Mn2Pd6Sb (C2/m), 121Sb Mössbauer spectrum
functional: r²SCAN
Sb Mössbauer shift δ (w.r.t. InSb): 1.77 mm/s
signed quadrupole coupling constant (QCC) of Sb: 1.87 mm/s
EFG Vzz (Sb): -4.26 ×10²¹ V/m²
ηQ(Sb): 0.87

Cs2KTlSb2 (Ibam), Mössbauer hyperfine parameters of 121Sb
functional: r2SCAN+rVV10
Sb Mössbauer shift δ (w.r.t. InSb): 0.06 mm/s
signed quadrupole coupling constant (QCC) of Sb: 14.28 mm/s
EFG Vzz (Sb): -32.6 ×10²¹ V/m²
ηQ(Sb): 0.17

KZnSbSe3 (P21/m), Mössbauer hyperfine parameters of 121Sb
functional: r2SCAN+rVV10
Sb Mössbauer shift δ (w.r.t. InSb): -7.25 mm/s
signed quadrupole coupling constant (QCC) of Sb: 5.97 mm/s
EFG Vzz (Sb): -13.6 ×10²¹ V/m²
ηQ(Sb): 0.11

Cu2SbTe (P-6m2), 121Sb Mössbauer spectrum
functional: r²SCAN
Sb Mössbauer shift δ (w.r.t. InSb): -2.14 mm/s
signed quadrupole coupling constant (QCC) of Sb: -2.59 mm/s
EFG Vzz (Sb): 5.92 ×10²¹ V/m²
ηQ(Sb): 0.00

Ta3V3Sb2 (R32), 121Sb Mössbauer spectrum
functional: r²SCAN
Sb Mössbauer shift δ (w.r.t. InSb): 3.65 mm/s
signed quadrupole coupling constant (QCC) of Sb: -0.28 mm/s
EFG Vzz (Sb): 0.64 ×10²¹ V/m²
ηQ(Sb): 0.00

La6SbP2Te3 (C2/m), 121Sb Mössbauer spectrum
functional: r2SCAN+rVV10
Sb Mössbauer shift δ (w.r.t. InSb): 1.14 mm/s
signed quadrupole coupling constant (QCC) of Sb: -1.06 mm/s
EFG Vzz (Sb): 2.42 ×10²¹ V/m²
ηQ(Sb): 0.22

Ba2Ag4Sn3Sb (P-4m2), Mössbauer hyperfine parameters of 121Sb
functional: r²SCAN
Sb Mössbauer shift δ (w.r.t. InSb): -1.14 mm/s
signed quadrupole coupling constant (QCC) of Sb: 8.15 mm/s
EFG Vzz (Sb): -18.6 ×10²¹ V/m²
ηQ(Sb): 0.00

Sr3CrSb2O9 (P-3m1), Mössbauer hyperfine parameters of 121Sb
functional: r²SCAN
Sb Mössbauer shift δ (w.r.t. InSb): 4.02 mm/s
signed quadrupole coupling constant (QCC) of Sb: 0.64 mm/s
EFG Vzz (Sb): -1.46 ×10²¹ V/m²
ηQ(Sb): 0.00

Ga4GeSb2Te (I-42m), Mössbauer hyperfine parameters of 121Sb
functional: r2SCAN+rVV10
Sb Mössbauer shift δ (w.r.t. InSb): 0.80 mm/s
signed quadrupole coupling constant (QCC) of Sb: -0.59 mm/s
EFG Vzz (Sb): 1.35 ×10²¹ V/m²
ηQ(Sb): 0.00

Zr5Pb3Sb (P63/mcm), 121Sb Mössbauer spectrum
functional: r²SCAN
Sb Mössbauer shift δ (w.r.t. InSb): 1.04 mm/s
signed quadrupole coupling constant (QCC) of Sb: -10.50 mm/s
EFG Vzz (Sb): 24.0 ×10²¹ V/m²
ηQ(Sb): 0.00

GaCrSbO6 (P42nm), Mössbauer hyperfine parameters of 121Sb
functional: r²SCAN
Sb Mössbauer shift δ (w.r.t. InSb): 8.03 mm/s
signed quadrupole coupling constant (QCC) of Sb: -1.98 mm/s
EFG Vzz (Sb): 4.52 ×10²¹ V/m²
ηQ(Sb): 0.26

Mg14BiSb (P-6m2), Mössbauer hyperfine parameters of 121Sb
functional: r²SCAN
Sb Mössbauer shift δ (w.r.t. InSb): -0.95 mm/s
signed quadrupole coupling constant (QCC) of Sb: -2.29 mm/s
EFG Vzz (Sb): 5.23 ×10²¹ V/m²
ηQ(Sb): 0.00